tetragonal IrFe₂Zr₃ (space group P4/mmm), (110) facet, 9.0-Å-thick slab by PET-OMat-S (machine-learned potential) → surface energy per unit area 1.64 J m-2
orthorhombic Ta₂CN (space group Cmc2₁), (110) facet, 12.4-Å-thick slab by r2SCAN → surface energy per unit area 2.90 J m-2
CoGa2 (space group Cmcm), (001) surface, 22.4 Å film by HISS (remark: doubtful: it includes the strain energy of another functional's geometry) → surface energy per unit area 1.47 J m-2
orthorhombic Zn₂Fe (space group Cmcm), (001) facet, 6.3-Å-thick slab by r²SCAN+rVV10 (remark: doubtful: it includes the strain energy of another functional's geometry) → surface energy per unit area 1.62 J m-2
Lu2Pt (space group Pnma), (010) surface, 9.2 Å film by PBEsol → surface energy per unit area 1.30 J m-2
monoclinic K₂S₂O₅ (space group P2₁/m), (010) facet, 12.3-Å-thick slab by r2SCAN → surface energy per unit area 0.31 J m-2
monoclinic ZnHgMgTe₃ (space group Cm), (010) facet, 6.7-Å-thick slab by SevenNet-0 (machine-learned potential) → surface energy per unit area 0.22 J m-2
tetragonal AlIn₂PSb₂ (space group I4̄m2), (100) facet, 8.8-Å-thick slab by PET-OMat-S (machine-learned potential) → surface energy per unit area 0.45 J m-2
cubic Mn₂TaSi (space group Fm3̄m), (110) facet, 4.1-Å-thick slab by HISS (remark: doubtful: it includes the strain energy of another functional's geometry) → surface energy per unit area 0.93 J m-2
rhombohedral Al₂In₃N₂P₃ (space group R3m), (112̄0) facet, 7.6-Å-thick slab by optB88-vdW (remark: doubtful: it includes the strain energy of another functional's geometry) → surface energy per unit area 0.92 J m-2
orthorhombic BiSrLi (space group Pnma), (100) facet, 8.1-Å-thick slab by r²SCAN+D4 (remark: doubtful: the cells may differ in a second way, such as a distortion that only some of them made, so their differences needn't come from the stated change) → surface energy per unit area 0.80 J m-2
Ta2MoN3 (space group Pmc21), (010) surface, 8.9 Å film by HISS (remark: doubtful: it includes the strain energy of another functional's geometry) → surface energy per unit area 3.22 J m-2
tetragonal CrNa₂KO₄ (space group I4̄2m), (100) facet, 14.4-Å-thick slab by r²SCAN+rVV10 (remark: doubtful: it includes the strain energy of another functional's geometry) → surface energy per unit area 0.60 J m-2
tetragonal Zr₅Sc₄ (space group I4/mmm), (100) facet, 9.5-Å-thick slab by WC (remark: doubtful: it includes the strain energy of another functional's geometry) → surface energy per unit area 1.69 J m-2
AgS2 (space group Pa-3), (001) surface, 6.1 Å film by HISS+SOC (remark: doubtful: it includes the strain energy of another functional's geometry) → surface energy per unit area 0.26 J m-2
tetragonal Pt₈Ge (space group I4/mmm), (100) facet, 12.4-Å-thick slab by SCAN+rVV10 (remark: doubtful: it includes the strain energy of another functional's geometry) → surface energy per unit area 1.78 J m-2
K2CuNbSe4 (space group Fddd), (100) surface, 5.7 Å film by r2SCAN → surface energy per unit area 0.88 J m-2
V5Al4 (space group I4/mmm), (110) surface, 18.4 Å film by r2SCAN → surface energy per unit area 1.87 J m-2
orthorhombic In₂PdSc (space group Cmcm), (001) facet, 10.9-Å-thick slab by MACE-MPA-0 (machine-learned potential) → surface energy per unit area 1.04 J m-2
monoclinic K₃BAs₂ (space group C2/c), (110) facet, 6.3-Å-thick slab by r²SCAN+D3(BJ)-ATM+SOC (remark: doubtful: it includes the strain energy of another functional's geometry) → surface energy per unit area 0.32 J m-2
tetragonal Zn₄CdO₅ (space group I4̄), (100) facet, 7.3-Å-thick slab by HSE03 (remark: doubtful: it includes the strain energy of another functional's geometry) → surface energy per unit area 1.46 J m-2
tetragonal WU₂ (space group I4/mmm), (100) facet, 8.5-Å-thick slab by PBEsol → surface energy per unit area 2.51 J m-2
rhombohedral GaAcF₆ (space group R3̄m), (112̄0) facet, 3.6-Å-thick slab by GAM (remark: doubtful: it includes the strain energy of another functional's geometry) → surface energy per unit area 0.37 J m-2
monoclinic Co₂P₂O₇ (space group P2₁/c), (010) facet, 14.5-Å-thick slab by MS-PBEl (remark: not the ground state; doubtful: it includes the strain energy of another functional's geometry) → surface energy per unit area 0.41 J m-2
tetragonal IrRu₂Si₃ (space group P4/mmm), (110) facet, 6.3-Å-thick slab by r2SCAN → surface energy per unit area 1.14 J m-2
trigonal BiZrHfSb (space group P3̄m1), (112̄0) facet, 4.1-Å-thick slab by PBEsol → surface energy per unit area 0.89 J m-2
Hf6CuZn5 (space group Immm), (001) surface, 13.8 Å film by r2SCAN → surface energy per unit area 1.91 J m-2
full-Heusler SnCo₂Ti, (110) facet, 4.2-Å-thick slab by LDA (remark: doubtful: it includes the strain energy of another functional's geometry) → surface energy per unit area 1.94 J m-2
ScCo4Sb2 (space group P42/mnm), (100) surface, 3.6 Å film by r2SCAN → surface energy per unit area 1.19 J m-2
tetragonal SnPd₂La₂ (space group P4/mbm), (100) facet, 15.6-Å-thick slab by SevenNet-l3i5 (machine-learned potential) → surface energy per unit area 0.80 J m-2
orthorhombic Fe₂LaC₂ (space group Fddd), (010) facet, 6.4-Å-thick slab by PBEsol → surface energy per unit area 1.75 J m-2
rhombohedral NiFe₃ (space group R3̄m), (0001) facet, 4.0-Å-thick slab by MEAM (force field) → surface energy per unit area 2.49 J m-2